Computed values

When the reaction Ni(iPr-dad)2* → Ni(iPr-dad)* + iPr-dad* on Ni/Si-terminated NiSi(111) precovered with 2.6 Si per nm² (1.54 nm² cell, iPr-dad: 1,4-diisopropyl-1,4-diazabutadiene) is calculated with optB88-vdW//rev-vdW-DF2 (remark: the same calculation in rev-vdW-DF2 missed its lab check on clean surfaces' barriers; the saddle has no imaginary mode on a rigid slab; the surface itself rearranges; the clean surface's value is doubtful; DFT didn't follow the whole path; it binds differently on the clean surface), the transition-state destabilization relative to the clean surface, both energies referenced to the gas (positive = less stable) is 0.18 eV.

When the reaction Ir(MeCp)(chd)* → Ir(chd)* + (MeCp)* on Ir(111) precovered with 5.6 NH per nm² (1.61 nm² cell, chd: 1,3-cyclohexadiene) is calculated with r²SCAN+rVV10//rev-vdW-DF2 (remark: the same calculation in rev-vdW-DF2 missed its lab check on clean surfaces' barriers; the layer has a lower arrangement that the search missed; the search may have missed a lower arrangement of the layer; the clean surface's value is doubtful; DFT didn't follow the whole path; it binds differently on the clean surface), the transition-state destabilization relative to the clean surface, both energies referenced to the gas (positive = less stable) is 2.10 eV.

We ran optB88-vdW//rev-vdW-DF2 on the reaction CoCp(CO)2* → Co(CO)2* + (Cp)* on Si-terminated CoSi2(111) precovered with 16.1 Si per nm² (1.49 nm² cell) (remark: the same calculation in rev-vdW-DF2 missed its lab check on clean surfaces' barriers; DFT didn't follow the whole path; the clean surface's value is doubtful; it binds differently on the clean surface) and found that its transition-state destabilization relative to the clean surface, both energies referenced to the gas (positive = less stable) is 0.00 eV.

When Ru(C2H5)Cp(CO)2_ads → Ru(C2H4)Cp(CO)2_ads + H_ads on Ru(10-15) precovered with 8.9 nm⁻² CO (1.69 nm² cell) is calculated with r²SCAN+rVV10//rev-vdW-DF2 (remark: the same calculation in rev-vdW-DF2 missed its lab check on clean surfaces' barriers; it binds differently on the clean surface), the transition-state destabilization relative to the clean surface, both energies referenced to the gas (positive = less stable) is 0.84 eV.

When the reaction ScCp2Cl* → Sc(cyclo[CCHCHCHCH])CpCl* + H* on Al/Sc-terminated Al3Sc(111) precovered with 6.9 Cl per nm² (2.03 nm² cell) is calculated with rev-vdW-DF2 (remark: this method missed its lab check on clean surfaces' barriers), the transition-state destabilization relative to the clean surface, both energies referenced to the gas (positive = less stable) is 0.82 eV.

When the reaction Cu(hfac)(vtms)* → Cu(CF3C(O)CC(CF3)O)(vtms)* + H* on Al-terminated θ-CuAl2(001) precovered with 5.5 C2H5 per nm² (1.83 nm² cell, hfac: hexafluoroacetylacetonate, vtms: vinyltrimethylsilane, SiC5H12) is calculated with optB88-vdW//rev-vdW-DF2 (remark: the same calculation in rev-vdW-DF2 missed its lab check on clean surfaces' barriers; the surface itself rearranges; the layer rearranges into a higher form than its reference, and a lower one may exist; it binds differently on the clean surface), the transition-state destabilization relative to the clean surface, both energies referenced to the gas (positive = less stable) is 4.04 eV.

When the reaction Mo((CH3)3CN)2(N(CH3)2)2* → Mo((CH3)3CN)2(CH3NCH2)(N(CH3)2)* + H* on Mo(110) precovered with 24.0 B per nm² (1.75 nm² cell) is calculated with r²SCAN+rVV10//rev-vdW-DF2 (remark: the same calculation in rev-vdW-DF2 missed its lab check on clean surfaces' barriers; the search may have missed a lower arrangement of the layer; the clean surface's cell may differ in width), the transition-state destabilization relative to the clean surface, both energies referenced to the gas (positive = less stable) is 1.34 eV.

We ran rev-vdW-DF2 on the reaction Ti(N(CH3)2)2Cl2* → Ti(CH3NCH2)(N(CH3)2)Cl2* + H* on Si-terminated C54-TiSi2(111) precovered with 13.9 H per nm² (1.36 nm² cell) (remark: this method missed its lab check on clean surfaces' barriers; the surface itself rearranges; may include a further rebuilding of the surface; it binds differently on the clean surface) and found that its transition-state destabilization relative to the clean surface, both energies referenced to the gas (positive = less stable) is 1.25 eV.

We ran optB88-vdW//rev-vdW-DF2 on SiHCl3* → SiCl3* + H* on Br-precovered, Si-terminated tetragonal MoSi2(112) (6.5 Br/nm²) (1.24 nm² cell) (remark: the same calculation in rev-vdW-DF2 missed its lab check on clean surfaces' barriers; the layer has a lower arrangement that the search missed; the surface itself rearranges; counts from the reactant's rearranged layer; the top may be too high, as its layer is in a higher form than the reactant's; it binds differently on the clean surface) and found that its transition-state destabilization relative to the clean surface, both energies referenced to the gas (positive = less stable) is 1.19 eV.

We ran optB88-vdW//rev-vdW-DF2 on the reaction Rh(hfac)(CO)2* → Rh(CF3C(O)CC(CF3)O)(CO)2* + H* on Rh(211) precovered with 5.6 Al per nm² (1.78 nm² cell, hfac: hexafluoroacetylacetonate) (remark: the same calculation in rev-vdW-DF2 missed its lab check on clean surfaces' barriers; the barrier may be too low, as DFT didn't follow the whole path; it binds differently on the clean surface) and found that its transition-state destabilization relative to the clean surface, both energies referenced to the gas (positive = less stable) is -0.67 eV.

We ran r²SCAN+rVV10//rev-vdW-DF2 on the reaction SiF* → F* + Si* on Si-terminated NbSi2(10-12) precovered with 13.7 Si per nm² (1.53 nm² cell) (remark: the same calculation in rev-vdW-DF2 missed its lab check on clean surfaces' barriers; the layer has a lower arrangement that the search missed; the surface itself rearranges) and found that its transition-state destabilization relative to the clean surface, both energies referenced to the gas (positive = less stable) is -0.29 eV.